Relaxed structures from a DFT study of these cases:
- a regular As-As bond with added O near the interface of Al2O3 on As-terminated In0.5Ga0.5As(001)
- a regular As-As bond near the interface of Al2O3 on As-terminated In0.5Ga0.5As(001)

They can include metastable forms and reference structures, such as a clean host or a free molecule. Learned potentials proposed many of the starting structures, and made any amorphous part.

A periodic cell (Al58As56Ga24H4In24O82, charge +2), relaxed in r2SCAN:
248
Lattice="11.849 0 0 0 11.7451 0 -0.5169 -0.4714 31.2563" pbc="T T T"
As 0.917 0.693 0.229
As 4.128 4.683 0.214
As 7.966 2.062 0.275
As 8.114 7.712 0.265
As 10.622 4.768 0.402
H 5.236 5.698 0.449
As 0.639 6.441 0.514
As 3.459 9.301 0.627
As 9.597 9.667 0.658
In 11.788 2.701 1.572
In 5.783 8.683 1.552
Ga 2.635 11.41 1.602
In 5.711 2.884 1.686
Ga 8.518 11.706 1.76
Ga 2.603 5.662 1.914
Ga 8.991 5.881 1.857
In 11.677 8.551 1.895
As 4.094 1.241 3.01
As 10.079 1.33 3.129
As 7.375 4.358 3.117
As 4.173 7.142 3.184
As 7.246 10.112 3.222
As 1.406 4.052 3.307
As 1.386 10.071 3.306
As 10.123 7.218 3.519
Ga 8.674 2.767 4.576
In 5.64 11.6 4.636
Ga 2.839 2.65 4.668
In 5.698 5.653 4.68
Ga 2.793 8.576 4.672
In 11.575 11.544 4.666
In 11.703 5.574 4.776
Ga 8.637 8.672 4.766
As 1.419 1.208 6.127
As 7.314 1.286 6.083
As 4.111 10.085 6.148
As 4.167 4.124 6.157
As 10.015 4.148 6.169
As 1.449 7.108 6.166
As 7.292 7.125 6.167
As 10.025 10.1 6.2
In 5.756 2.693 7.636
In 11.669 2.681 7.579
Ga 2.794 5.615 7.576
Ga 8.664 5.641 7.616
In 5.716 8.617 7.598
In 11.64 8.562 7.591
Ga 2.743 11.505 7.63
Ga 8.658 11.574 7.587
As 1.412 4.17 9.042
As 4.163 7.074 9.033
As 4.14 1.229 9.105
As 10.056 1.232 9.066
As 7.335 4.153 9.139
As 10.034 7.104 9.093
As 1.369 10.025 9.093
As 7.323 10.082 9.064
Ga 2.771 8.504 10.445
Ga 2.772 2.732 10.512
In 11.615 5.569 10.507
Ga 8.656 8.598 10.522
Ga 8.729 2.661 10.559
In 5.719 5.642 10.561
In 5.755 11.514 10.564
In 11.616 11.506 10.551
As 1.433 7.009 11.913
As 4.111 9.982 11.901
As 1.365 1.298 11.958
As 7.309 7.134 12.03
As 7.407 1.168 12.093
As 10.072 4.096 12.059
As 4.145 4.155 12.058
As 10.017 10.03 12.053
Ga 2.78 11.53 13.25
In -0.109 8.533 13.301
Ga 8.685 5.624 13.409
In 5.84 2.72 13.472
Ga 2.685 5.565 13.484
In 5.627 8.556 13.456
In -0.206 2.629 13.587
Ga 8.76 11.469 13.646
As 4.239 1.098 14.716
As 1.355 10.159 14.672
As 10.28 6.935 14.762
As 3.948 7.137 14.936
As 7.385 4.255 15
As 1.438 4.028 15.104
As 7.147 9.92 15.14
As 10.103 1.203 15.23
Ga 2.765 8.921 16.198
Ga 2.948 2.408 16.282
In 5.455 5.512 16.289
In -0.156 5.571 16.506
In -0.097 11.302 16.529
In 5.53 11.47 16.537
Ga 8.693 2.839 16.564
Ga 9.547 8.277 16.614
As 7.195 7.848 16.668
As 0.992 7.75 17.511
As 4.585 3.494 17.721
H 8.378 0.268 17.846
As 2.06 0.507 17.764
As 7.278 1.314 17.865
As 3.658 10.358 17.993
As 9.967 4.527 18.243
O 6.425 8.331 18.159
As 11.051 9.298 18.184
H 1.559 7.5 18.893
Al 3.014 4.023 19.38
O 9.689 -0.223 19.725
O 1.405 4.714 19.718
O 6.841 6.069 19.693
Al 6.848 8.016 19.835
O 0.038 2.003 19.888
Al -0.159 3.796 19.862
Al 8.589 5.832 19.935
Al 1.603 1.092 20.08
O 6.934 9.769 20.213
Al 7.473 1.844 20.304
O 8.749 7.607 20.333
O 4.62 0.428 20.356
O 2.782 2.497 20.399
Al 10.44 1.103 20.493
O 9.171 2.395 20.513
O 3.821 5.25 20.468
Al 8.381 10.759 20.526
O 6.066 2.887 20.702
Al 4.478 2.042 20.779
Al 5.463 5.875 20.799
Al 5.731 10.965 20.819
Al 2.133 5.911 21.002
O 5.415 7.644 21.017
O 7.234 0.269 21.086
O 1.177 -0.064 21.282
O 2.639 7.582 21.396
O 8.717 5.048 21.547
O 11.162 3.924 21.582
O 0.388 6.453 21.569
Al 9.855 8.31 21.625
O -0.291 8.957 21.833
O 9.153 9.931 21.874
Al 9.342 3.417 21.999
Al 4.127 8.411 22.019
O 4.754 10.122 22.077
O 10.549 0.821 22.268
O 6.223 5.246 22.324
Al 6.138 3.448 22.449
Al 1.091 7.914 22.377
Al 0.666 10.463 22.375
O 4.338 2.783 22.466
O 2.002 4.854 22.479
O 7.771 2.649 22.592
Al 0.192 5.068 22.623
Al 7.905 5.984 22.899
O 9.287 7.23 22.95
Al 2.729 3.366 22.953
O 1.961 9.457 23.019
Al 9.739 10.878 23.243
Al 11.412 1.931 23.354
O 1.247 2.531 23.369
Al 4.788 11.056 23.636
O 5.885 0.846 23.703
O 10.084 3.082 23.665
O 4.114 7.783 23.713
O 11.421 10.779 23.817
O 8.486 0.097 23.999
Al 7.483 1.554 23.975
O 1.239 7.359 24.076
O 3.545 0.592 24.163
O 7.095 7.156 24.189
O 6.09 3.248 24.279
O -0.395 5.23 24.311
O 8.296 4.927 24.361
O 6.149 10.126 24.411
Al 4.657 2.003 24.483
O 9.064 9.511 24.518
Al 8.82 7.784 24.599
Al 2.591 8.629 24.568
O 3.259 3.38 24.693
Al 5.41 7.256 24.783
Al 9.95 4.378 24.906
O 3.774 10.028 24.871
O -0.053 1.443 25.026
Al 7.74 10.536 24.995
Al 6.688 4.674 25.135
Al 1.49 2.42 25.284
O 5.141 5.555 25.29
Al 0.815 6.162 25.322
Al -0.139 -0.254 25.409
Al 3.024 -0.248 25.708
O 7.893 1.726 25.785
Al 3.636 4.699 25.878
O 2.469 5.944 25.944
O 9.588 7.015 25.925
O 1.359 10.784 25.931
Al 5.343 9.909 26.026
O 2.463 1.349 26.323
O 4.964 2.017 26.284
O 0.963 3.719 26.288
O 5.348 8.149 26.319
O 2.239 8.477 26.321
O 9.852 3.513 26.442
O 10.301 0.068 26.48
Al 9.532 1.714 26.588
O 7.141 10.305 26.625
Al 6.578 2.356 26.802
O 6.825 4.122 26.77
O 0.294 6.761 26.906
O 4.426 11.165 26.904
Al 10.575 7.595 27.247
O 11.148 9.293 27.261
Al 1.14 9.591 27.343
O 3.528 3.899 27.488
Al 2.143 7.02 27.489
Al 3.509 2.079 27.579
Al 1.106 3.693 28.022
Al 10.635 10.864 28.001
Al 5.218 7.655 28.051
O 3.846 6.557 28.243
Al 9.7 3.74 28.312
Al 7.714 10.042 28.289
O 9.389 1.963 28.358
Al 6.766 4.883 28.367
O 6.601 6.618 28.421
O 8.436 8.485 28.364
O 0.481 11.172 28.364
O 6.916 2.052 28.464
O 1.866 2.169 28.658
O 11.355 4.138 28.707
O 1.686 5.344 28.715
O 1.776 8.482 28.662
Al 4.765 11.252 28.676
O 8.475 4.947 28.765
O 10.352 6.789 28.839
O 4.712 9.192 28.785
O 9.069 11.14 28.752
O 4.472 1.373 28.926
Al 3.63 4.934 29.011
O 6.561 11.194 29.036
Al 8.453 6.884 29.106
Al 8.017 0.828 29.232
O 5.442 4.136 29.245
O 2.989 11.069 29.213
Al 1.56 0.483 29.372
Al -0.08 5.771 29.358
Al 3.067 9.3 29.591
Al 5.681 2.392 29.738
H 9.514 9.407 30.489

A periodic cell (Al58As56Ga24H4In24O82, charge +1, net moment 1 μB), relaxed in r2SCAN:
248
Lattice="11.849 0 0 0 11.7451 0 -0.5169 -0.4714 31.2563" pbc="T T T"
As 0.936 0.728 0.245
As 7.968 2.079 0.239
As 4.163 4.725 0.222
As 8.139 7.749 0.273
As 10.687 4.855 0.413
H 5.272 5.751 0.398
As 0.708 6.521 0.504
As 9.632 9.706 0.642
As 3.5 9.364 0.662
In -0.013 2.77 1.565
In 5.829 8.735 1.562
Ga 2.679 11.482 1.611
Ga 8.557 0.013 1.747
In 5.757 2.954 1.685
Ga 2.656 5.734 1.916
Ga 9.042 5.949 1.866
In 11.729 8.627 1.885
As 4.143 1.315 3.007
As 10.12 1.398 3.11
As 7.43 4.427 3.111
As 4.227 7.207 3.191
As 7.294 10.18 3.217
As 1.455 4.122 3.301
As 1.43 10.146 3.309
As 10.18 7.295 3.512
In 5.695 -0.066 4.631
Ga 8.73 2.841 4.572
Ga 2.894 2.731 4.667
In 5.771 5.736 4.685
Ga 2.849 8.659 4.671
In 11.627 11.634 4.664
In 11.763 5.656 4.772
Ga 8.702 8.756 4.761
As 1.473 1.298 6.124
As 7.369 1.368 6.071
As 4.236 4.203 6.142
As 4.164 10.176 6.141
As 10.068 4.238 6.156
As 1.507 7.195 6.158
As 7.347 7.235 6.165
As 10.088 10.182 6.195
Ga 8.715 -0.089 7.574
In -0.122 2.785 7.577
In 5.818 2.776 7.635
Ga 2.876 5.714 7.555
Ga 8.726 5.75 7.604
In 5.783 8.739 7.611
In 11.72 8.665 7.602
Ga 2.805 11.604 7.633
As 10.111 1.317 9.032
As 1.502 4.275 9.007
As 4.231 7.18 9.017
As 4.205 1.321 9.112
As 7.387 4.269 9.106
As 10.091 7.218 9.079
As 1.457 10.126 9.104
As 7.365 10.224 9.084
In -0.168 -0.131 10.537
Ga 2.841 2.841 10.508
Ga 8.777 2.764 10.498
In -0.115 5.711 10.457
Ga 2.889 8.627 10.471
Ga 8.708 8.721 10.516
In 5.819 -0.082 10.64
In 5.776 5.75 10.553
As 1.455 1.393 11.934
As 10.229 4.136 11.91
As 1.515 7.149 11.9
As 7.387 7.211 12.002
As 4.26 10.044 11.981
As 10.034 10.195 12.014
As 7.423 1.44 12.128
As 4.171 4.307 12.065
Ga 2.886 -0.102 13.238
Ga 8.912 5.69 13.209
In -0.051 8.711 13.226
Ga 2.716 5.698 13.521
Ga 8.728 -0.099 13.601
In -0.115 2.732 13.56
In 5.838 2.983 13.598
In 5.803 8.607 13.591
As 10.374 7.026 14.577
As 1.351 10.357 14.614
As 4.294 1.225 14.755
As 7.682 4.501 15
As 3.943 7.275 14.98
As 10.148 1.33 15.144
As 1.445 4.163 15.115
As 7.415 10.084 15.071
Ga 9.033 8.412 16.026
Ga 2.641 9.019 16.139
Ga 2.907 2.492 16.308
In -0.259 5.668 16.481
As 7.436 6.37 16.533
In -0.201 11.348 16.482
In 5.59 11.454 16.482
Ga 8.825 2.909 16.562
In 4.887 6.164 17.131
As 0.729 7.922 17.426
As 2.019 0.535 17.738
As 4.529 3.623 17.741
H 8.396 0.325 17.754
As 7.3 1.375 17.778
As 10.567 9.307 17.799
As 3.641 10.365 17.927
As 9.963 4.497 18.241
O 5.017 7.803 18.377
H 1.155 7.769 18.871
Al 2.985 3.967 19.457
Al 6.078 7.977 19.682
O 9.588 11.432 19.721
O 1.366 4.656 19.766
O -0.011 1.91 19.915
Al -0.195 3.713 19.857
O 6.824 6.283 19.922
Al 8.604 5.899 19.954
O 6.774 9.596 19.995
Al 1.582 1.034 20.085
Al 7.445 1.69 20.232
O 9.335 7.427 20.227
O 4.554 0.379 20.31
Al 8.312 10.526 20.436
Al 10.375 0.995 20.479
O 9.119 2.285 20.518
O 2.735 2.452 20.502
O 3.78 5.167 20.592
O 6.074 2.754 20.728
Al 5.631 10.87 20.733
Al 4.457 1.978 20.791
O 7.171 0.078 20.981
Al 5.384 5.868 20.979
Al 2.059 5.833 21.057
O 5.17 7.607 21.218
O 1.222 -0.129 21.304
O 2.511 7.503 21.42
O 8.646 4.96 21.523
O 11.107 3.843 21.57
Al 9.955 8.181 21.63
O 0.301 6.378 21.665
O 9.112 9.784 21.833
O -0.255 8.933 21.88
Al 9.296 3.343 21.974
Al 3.881 8.448 22.134
O 4.694 10.104 22.073
O 10.528 0.693 22.252
O 6.196 5.147 22.4
Al 1.034 7.825 22.437
Al 0.72 10.4 22.393
O 4.336 2.696 22.491
Al 6.142 3.341 22.463
O 1.933 4.77 22.527
O 7.768 2.561 22.633
Al 0.123 4.955 22.65
Al 2.692 3.263 22.909
Al 7.9 5.9 22.891
O 9.255 7.146 22.964
O 2.056 9.373 22.998
Al 9.738 10.782 23.172
Al 11.385 1.819 23.339
O 1.217 2.424 23.351
O 10.08 2.995 23.647
Al 4.787 11.012 23.636
O 5.882 0.784 23.724
O 4.02 7.717 23.793
O 11.429 10.701 23.813
O 8.492 0 23.975
Al 7.494 1.457 23.985
O 3.534 0.536 24.17
O 7.058 7.044 24.231
O 1.153 7.383 24.162
O 6.066 3.192 24.302
O 11.419 5.161 24.342
O 8.29 4.847 24.355
O 6.137 10.049 24.399
Al 4.638 1.958 24.475
O 9.059 9.42 24.501
Al 8.794 7.697 24.605
Al 2.564 8.577 24.645
O 3.209 3.311 24.677
Al 5.364 7.196 24.799
Al 9.924 4.28 24.893
O 3.765 9.979 24.892
O -0.079 1.367 25.026
Al 7.741 10.446 24.969
Al 6.655 4.654 25.105
Al 1.47 2.353 25.271
O 5.085 5.496 25.3
Al -0.157 -0.332 25.407
Al 0.756 6.118 25.354
Al 3.018 -0.3 25.719
O 7.893 1.652 25.78
Al 3.578 4.638 25.857
O 1.348 10.712 25.939
O 2.417 5.893 25.954
O 9.563 6.967 25.952
Al 5.34 9.858 26.024
O 2.44 1.288 26.33
O 4.939 1.975 26.284
O 0.94 3.646 26.287
O 5.339 8.099 26.333
O 9.839 3.441 26.439
O 2.245 8.429 26.392
O 10.29 -0.001 26.486
Al 9.527 1.645 26.588
O 7.142 10.251 26.609
O 6.824 4.092 26.744
Al 6.565 2.326 26.76
O 0.261 6.715 26.95
O 4.432 11.12 26.907
Al 10.536 7.558 27.274
O 11.139 9.245 27.288
Al 1.13 9.544 27.387
O 3.496 3.851 27.479
Al 2.115 6.959 27.526
Al 3.497 2.031 27.573
Al 1.093 3.645 28.018
Al 10.624 10.817 28.011
Al 5.199 7.609 28.061
Al 9.685 3.689 28.295
Al 6.756 4.841 28.345
O 3.83 6.51 28.253
Al 7.708 9.996 28.275
O 9.384 1.909 28.359
O 6.905 2 28.421
O 6.588 6.576 28.442
O 8.438 8.439 28.353
O 0.467 11.129 28.383
O 1.858 2.128 28.66
O 11.338 4.092 28.701
O 1.671 5.293 28.718
O 1.751 8.43 28.715
Al 4.756 11.206 28.674
O 8.46 4.891 28.768
O 4.698 9.145 28.799
O 9.056 11.096 28.752
O 4.459 1.327 28.928
O 10.322 6.743 28.863
Al 3.623 4.882 29.002
O 6.554 11.146 29.028
Al 8.436 6.843 29.118
Al 8.005 0.789 29.212
O 5.431 4.082 29.214
O 2.972 11.025 29.193
Al 1.554 0.451 29.372
Al -0.106 5.724 29.365
Al 3.056 9.263 29.608
Al 5.688 2.345 29.705
H 9.544 9.424 30.469

A periodic cell (Al58As56Ga24H4In24O82, charge -1, net moment 1 μB), relaxed in r2SCAN:
248
Lattice="11.849 0 0 0 11.7451 0 -0.5169 -0.4714 31.2563" pbc="T T T"
As 4.073 4.769 0.152
As 0.978 0.685 0.268
As 8.18 7.68 0.287
As 8.419 1.846 0.367
As 10.678 4.77 0.415
H 5.273 5.675 0.366
As 0.677 6.461 0.494
As 3.563 9.369 0.642
As 9.712 9.601 0.648
In 5.966 2.765 1.311
In -0.021 2.698 1.595
In 5.886 8.705 1.555
Ga 2.763 11.486 1.626
Ga 8.754 11.639 1.801
Ga 2.664 5.741 1.884
Ga 9.057 5.858 1.89
In 11.791 8.566 1.895
As 4.279 1.338 2.92
As 7.425 4.287 3.017
As 10.234 1.31 3.238
As 4.268 7.179 3.179
As 7.368 10.13 3.229
As 1.499 4.096 3.276
As 1.496 10.106 3.304
As 10.217 7.234 3.51
Ga 2.987 2.713 4.603
Ga 8.768 2.794 4.563
In 5.828 5.655 4.613
In 5.745 11.663 4.589
Ga 2.909 8.629 4.675
In -0.04 5.607 4.774
Ga 8.744 8.697 4.769
In 11.746 11.568 4.754
As 1.581 1.293 6.132
As 7.405 1.328 6.077
As 4.282 4.183 6.13
As 7.373 7.168 6.145
As 4.223 10.161 6.133
As 10.099 4.203 6.159
As 1.546 7.165 6.158
As 10.129 10.125 6.217
In -0.074 2.749 7.565
In 5.856 2.751 7.63
Ga 2.915 5.687 7.556
Ga 8.76 5.718 7.607
In -0.09 8.618 7.624
In 5.826 8.697 7.595
Ga 2.877 11.588 7.645
Ga 8.754 11.619 7.583
As 10.146 1.296 9.038
As 1.531 4.252 9.016
As 4.262 7.162 9.024
As 4.254 1.309 9.134
As 7.416 4.248 9.114
As 10.113 7.184 9.097
As 1.496 10.111 9.101
As 7.393 10.188 9.092
In -0.139 -0.159 10.544
Ga 8.804 2.745 10.514
Ga 2.876 2.827 10.525
In -0.098 5.677 10.478
Ga 2.914 8.613 10.48
Ga 8.733 8.694 10.539
In 5.806 5.733 10.568
In 5.861 -0.1 10.658
As 1.476 1.38 11.938
As 10.235 4.123 11.948
As 1.518 7.143 11.904
As 7.404 7.193 12.033
As 4.283 10.034 11.989
As 10.055 10.18 12.028
As 7.44 1.445 12.149
As 4.2 4.297 12.089
Ga 2.909 -0.109 13.248
Ga 8.918 5.675 13.272
In -0.046 8.691 13.265
Ga 2.726 5.699 13.521
Ga 8.736 -0.107 13.611
In -0.091 2.714 13.58
In 5.811 8.596 13.621
In 5.891 3.02 13.66
As 10.358 7.037 14.627
As 1.366 10.357 14.628
As 4.305 1.242 14.76
As 3.927 7.279 14.979
As 1.462 4.162 15.123
As 7.706 4.543 15.111
As 7.426 10.093 15.072
As 10.173 1.305 15.152
Ga 8.91 8.329 16.09
Ga 2.631 9.006 16.157
Ga 2.927 2.498 16.335
In -0.26 5.644 16.5
In -0.202 11.319 16.499
In 5.593 11.451 16.464
Ga 8.87 2.904 16.558
As 7.584 6.305 16.827
In 5.016 6.227 17.07
As 0.719 7.91 17.436
H 8.391 0.306 17.747
As 2.026 0.531 17.753
As 7.311 1.37 17.756
As 4.54 3.659 17.75
As 10.548 9.288 17.795
As 3.655 10.36 17.933
As 10.031 4.431 18.275
O 4.958 7.808 18.414
H 1.161 7.778 18.88
Al 2.984 3.989 19.449
Al 6.045 7.983 19.694
O 9.559 11.429 19.724
O 1.366 4.66 19.774
O -0.002 1.871 19.95
Al -0.168 3.672 19.86
Al 8.583 5.899 19.868
O 6.798 6.306 19.967
O 6.743 9.602 19.997
Al 1.599 1.017 20.105
Al 7.437 1.683 20.199
O 9.305 7.428 20.209
O 4.521 0.407 20.308
Al 8.277 10.529 20.436
Al 10.361 0.983 20.478
O 9.106 2.272 20.522
O 2.717 2.478 20.53
O 3.765 5.178 20.607
O 6.089 2.763 20.714
Al 5.59 10.884 20.71
Al 4.459 2.018 20.755
O 7.136 0.084 20.968
Al 5.361 5.886 20.996
Al 2.044 5.845 21.05
O 5.141 7.624 21.241
O 1.235 -0.137 21.331
O 2.483 7.519 21.409
O 8.632 4.965 21.493
O 11.107 3.82 21.571
O 0.277 6.381 21.645
Al 9.922 8.188 21.607
O 9.08 9.793 21.834
O -0.285 8.939 21.869
Al 9.274 3.352 21.956
Al 3.847 8.467 22.13
O 4.655 10.126 22.061
O 10.517 0.679 22.251
O 6.177 5.15 22.406
Al 1.003 7.829 22.42
Al 0.683 10.402 22.402
O 4.343 2.717 22.469
Al 6.138 3.346 22.451
O 1.918 4.791 22.528
O 7.757 2.57 22.647
Al 0.104 4.96 22.63
Al 2.687 3.271 22.855
Al 7.883 5.907 22.86
O 9.236 7.159 22.951
O 2.023 9.375 22.996
Al 9.698 10.796 23.18
Al 11.373 1.839 23.303
O 1.206 2.446 23.316
O 10.056 2.996 23.634
Al 4.757 11.032 23.624
O 5.856 0.792 23.742
O 3.991 7.726 23.787
O 11.392 10.691 23.823
O 8.466 0.039 23.995
Al 7.45 1.495 24.022
O 1.127 7.38 24.14
O 3.509 0.562 24.159
O 7.033 7.073 24.193
O 6.06 3.185 24.295
O 8.266 4.864 24.349
O 11.379 5.174 24.313
O 6.102 10.061 24.385
Al 4.621 1.978 24.485
O 9.011 9.447 24.49
O 3.197 3.331 24.647
Al 8.752 7.721 24.581
Al 2.534 8.579 24.633
Al 5.347 7.2 24.777
Al 9.899 4.279 24.872
O 3.727 9.998 24.875
O -0.077 1.381 24.983
Al 7.698 10.475 24.967
Al 6.644 4.634 25.114
Al 1.45 2.385 25.227
O 5.081 5.498 25.296
Al 0.738 6.104 25.323
Al -0.183 -0.302 25.396
Al 2.984 -0.273 25.701
O 7.816 1.642 25.845
Al 3.553 4.659 25.836
O 2.405 5.927 25.918
O 9.502 7.01 25.947
O 1.319 10.75 25.941
Al 5.3 9.874 26.008
O 0.905 3.695 26.227
O 2.408 1.325 26.298
O 4.91 2.026 26.303
O 5.311 8.114 26.303
O 9.801 3.447 26.421
O 2.202 8.464 26.376
O 10.27 0.04 26.474
Al 9.467 1.659 26.6
O 7.092 10.269 26.603
O 6.813 4.086 26.759
Al 6.52 2.327 26.877
O 0.229 6.741 26.891
O 4.402 11.155 26.877
Al 10.522 7.574 27.238
O 11.104 9.269 27.268
Al 1.096 9.581 27.383
O 3.398 3.889 27.464
Al 2.072 6.992 27.498
Al 3.43 2.072 27.556
Al 1.067 3.694 27.967
Al 5.172 7.637 28.033
Al 10.579 10.836 27.996
O 3.785 6.561 28.207
Al 9.646 3.716 28.289
Al 6.72 4.871 28.343
Al 7.651 10.039 28.277
O 9.319 1.946 28.353
O 6.556 6.606 28.419
O 8.367 8.482 28.389
O 0.417 11.154 28.379
O 6.835 2.079 28.58
O 1.784 2.154 28.623
Al 4.71 11.25 28.649
O 11.305 4.125 28.659
O 1.611 5.36 28.667
O 1.714 8.46 28.701
O 9.011 11.125 28.716
O 8.428 4.924 28.761
O 10.297 6.775 28.832
O 4.672 9.179 28.755
O 4.386 1.361 28.891
Al 3.564 4.957 28.991
O 6.502 11.202 29.019
Al 8.405 6.875 29.111
O 5.338 4.166 29.153
O 2.928 11.041 29.156
Al 7.979 0.816 29.276
Al 1.513 0.474 29.365
Al -0.144 5.746 29.359
Al 3.037 9.282 29.587
Al 5.497 2.451 29.772
H 9.577 9.384 30.472

A periodic cell (Al58As56Ga24H4In24O82, charge +2), relaxed in HSE06:
248
Lattice="11.849 0 0 0 11.7451 0 -0.5169 -0.4714 31.2563" pbc="T T T"
As 0.914 0.687 0.229
As 4.141 4.679 0.212
As 7.975 2.066 0.28
As 8.113 7.711 0.278
As 10.625 4.756 0.394
H 5.246 5.695 0.457
As 0.628 6.43 0.512
As 3.45 9.281 0.631
As 9.592 9.653 0.667
In 5.78 8.682 1.547
In 11.79 2.696 1.569
Ga 2.638 11.404 1.597
In 5.704 2.873 1.681
Ga 8.518 11.701 1.76
Ga 2.603 5.66 1.901
Ga 8.989 5.866 1.851
In 11.674 8.541 1.889
As 4.098 1.233 3.007
As 10.084 1.323 3.124
As 7.368 4.342 3.109
As 4.178 7.136 3.173
As 7.24 10.107 3.214
As 1.402 4.051 3.298
As 1.381 10.061 3.294
As 10.126 7.205 3.51
Ga 8.673 2.757 4.572
In 5.639 11.59 4.633
Ga 2.834 2.643 4.662
In 5.696 5.645 4.669
Ga 2.791 8.567 4.663
In 11.576 11.533 4.657
In 11.702 5.567 4.77
Ga 8.635 8.662 4.756
As 1.411 1.2 6.119
As 7.308 1.277 6.078
As 4.169 4.118 6.147
As 4.111 10.077 6.141
As 10.019 4.14 6.162
As 1.442 7.101 6.16
As 7.285 7.116 6.158
As 10.028 10.09 6.19
In 5.753 2.686 7.628
In 11.666 2.673 7.573
Ga 2.791 5.608 7.568
Ga 8.662 5.633 7.61
In 5.714 8.608 7.589
In 11.638 8.556 7.584
Ga 2.741 11.499 7.624
Ga 8.656 11.564 7.579
As 1.405 4.163 9.035
As 4.164 7.067 9.026
As 4.141 1.222 9.099
As 10.058 1.222 9.059
As 7.329 4.145 9.132
As 10.036 7.098 9.086
As 1.361 10.02 9.087
As 7.316 10.073 9.056
Ga 2.768 8.5 10.438
Ga 2.77 2.727 10.507
In 11.613 5.564 10.498
Ga 8.652 8.591 10.516
In 11.613 11.5 10.547
Ga 8.724 2.65 10.552
In 5.714 5.634 10.552
In 5.753 11.506 10.556
As 1.427 7.003 11.904
As 4.113 9.979 11.896
As 1.356 1.294 11.954
As 10.074 4.089 12.049
As 7.298 7.128 12.021
As 10.018 10.022 12.05
As 7.398 1.159 12.09
As 4.147 4.15 12.053
Ga 2.781 11.53 13.243
In -0.107 8.528 13.294
Ga 8.678 5.615 13.393
In 5.62 8.549 13.449
In 5.839 2.716 13.467
Ga 2.68 5.561 13.478
In -0.208 2.629 13.583
Ga 8.762 11.466 13.643
As 4.233 1.108 14.715
As 10.284 6.921 14.741
As 1.35 10.158 14.662
As 3.944 7.138 14.928
As 7.378 4.254 14.995
As 1.428 4.032 15.103
As 7.123 9.912 15.142
As 10.101 1.205 15.226
Ga 2.76 8.926 16.193
Ga 2.942 2.418 16.286
In 5.444 5.509 16.27
In -0.16 5.578 16.503
In -0.096 11.305 16.509
In 5.521 11.484 16.529
Ga 8.691 2.843 16.569
Ga 9.54 8.268 16.58
As 7.182 7.861 16.668
As 0.97 7.765 17.496
As 4.596 3.497 17.72
H 8.379 0.272 17.847
As 2.052 0.509 17.753
As 7.275 1.314 17.868
As 3.651 10.375 17.981
As 11.033 9.31 18.15
O 6.473 8.352 18.177
As 9.977 4.527 18.25
H 1.523 7.507 18.881
Al 3.027 4.019 19.394
O 9.688 -0.213 19.739
O 1.421 4.709 19.733
O 6.853 6.078 19.712
O 0.041 2.003 19.897
Al -0.146 3.795 19.877
Al 6.862 8.018 19.85
Al 8.599 5.836 19.951
Al 1.6 1.083 20.08
O 6.945 9.766 20.245
Al 7.479 1.838 20.312
O 8.764 7.607 20.346
O 4.631 0.417 20.368
O 2.795 2.481 20.395
Al 10.443 1.109 20.507
O 9.173 2.399 20.522
O 3.834 5.249 20.479
Al 8.389 10.764 20.542
O 6.07 2.875 20.714
Al 4.485 2.028 20.79
Al 5.473 5.878 20.812
Al 5.742 10.962 20.84
Al 2.147 5.905 21.019
O 5.422 7.643 21.031
O 7.24 0.268 21.097
O 1.166 -0.076 21.275
O 2.649 7.578 21.406
O 11.174 3.921 21.595
O 8.727 5.047 21.56
O 0.408 6.442 21.584
Al 9.853 8.311 21.643
O -0.291 8.941 21.843
O 9.167 9.937 21.885
Al 9.349 3.415 22.009
Al 4.134 8.41 22.031
O 4.759 10.121 22.093
O 10.557 0.834 22.277
O 6.234 5.238 22.331
Al 1.1 7.908 22.384
Al 0.656 10.456 22.375
O 4.344 2.777 22.472
Al 6.145 3.44 22.456
O 2.019 4.85 22.492
O 7.778 2.647 22.606
Al 0.211 5.058 22.638
Al 7.911 5.974 22.911
Al 2.743 3.364 22.966
O 9.272 7.235 22.961
O 1.955 9.455 23.022
Al 9.734 10.868 23.267
Al 11.424 1.939 23.356
O 1.257 2.542 23.375
O 5.89 0.845 23.72
O 10.095 3.087 23.672
O 4.117 7.788 23.724
Al 4.789 11.055 23.651
O 11.418 10.778 23.824
O 8.484 0.095 24.016
Al 7.485 1.555 23.988
O 1.248 7.357 24.08
O 3.555 0.592 24.176
O 7.091 7.136 24.212
O 6.096 3.247 24.287
O -0.384 5.231 24.324
O 8.305 4.926 24.373
O 6.142 10.124 24.426
Al 4.665 2 24.498
O 9.047 9.51 24.522
Al 8.811 7.781 24.61
Al 2.589 8.631 24.571
O 3.269 3.378 24.701
Al 5.404 7.252 24.796
Al 9.959 4.373 24.913
O 3.77 10.028 24.88
O -0.031 1.441 25.017
Al 7.73 10.536 25.004
Al 6.688 4.682 25.135
Al 1.503 2.419 25.288
O 5.134 5.551 25.295
Al 0.819 6.173 25.333
Al -0.129 -0.246 25.411
Al 3.03 -0.247 25.718
O 7.897 1.73 25.794
Al 3.631 4.696 25.888
O 9.595 7.035 25.933
O 1.363 10.789 25.939
O 2.469 5.946 25.955
Al 5.34 9.904 26.039
O 2.473 1.35 26.328
O 4.97 2.024 26.294
O 0.981 3.713 26.295
O 5.344 8.145 26.328
O 2.228 8.477 26.318
O 9.858 3.512 26.45
O 10.32 0.088 26.489
Al 9.529 1.722 26.603
O 7.137 10.298 26.632
Al 6.581 2.37 26.805
O 6.827 4.133 26.771
O 0.297 6.766 26.918
O 4.428 11.164 26.91
Al 10.578 7.603 27.256
O 11.149 9.301 27.27
Al 1.14 9.594 27.347
O 3.529 3.9 27.497
Al 2.147 7.028 27.493
Al 3.513 2.081 27.587
Al 1.119 3.693 28.026
Al 10.644 10.875 28.005
Al 5.218 7.655 28.061
Al 9.704 3.746 28.325
O 3.845 6.56 28.252
Al 7.718 10.047 28.294
O 9.389 1.971 28.368
Al 6.769 4.889 28.37
O 6.6 6.622 28.432
O 8.434 8.491 28.383
O 0.49 11.17 28.37
O 6.921 2.058 28.463
O 1.875 2.167 28.662
O 11.363 4.14 28.702
O 1.691 5.341 28.723
O 1.789 8.491 28.659
O 9.073 11.148 28.745
Al 4.771 11.257 28.679
O 8.476 4.955 28.766
O 10.352 6.791 28.841
O 4.719 9.194 28.791
O 4.48 1.375 28.93
Al 3.63 4.936 29.015
O 6.567 11.199 29.038
Al 8.454 6.889 29.115
Al 8.017 0.832 29.233
O 5.449 4.138 29.247
O 3.003 11.074 29.226
Al 1.569 0.483 29.378
Al -0.078 5.771 29.352
Al 3.075 9.305 29.596
Al 5.689 2.396 29.735
H 9.495 9.404 30.496
